Simulation summary

At the DFT-PBE level, Cd₂SnGeO₆ (R3, No. 146) (on the lattice of Zn2SnGeO6) shows a calculated minimum direct band gap of 1.585 eV. According to optB88-vdW, delafossite CuInO₂ (remark: doubtful: the gap is so narrow that the bands may be crossed or inverted) has a calculated minimum direct band gap of 0.689 eV.